Simulation summary

According to TASK, a C vacancy near the interface of SiO2 on the (11-20) face of 4H-SiC (at a depth of 2.3 Å in the 4H-SiC from interface 1, site bound to 4 Si) (remark: one site in one model; the carrier is trapped on other atoms nearby; involves a charge that breaks a bond of the interface's own; the same calculation in HSE06 missed its lab check) has an Et − Ev (+1/0), 4H-SiC of 0.94 eV and an Et − Ev (0/-1), 4H-SiC of 2.12 eV.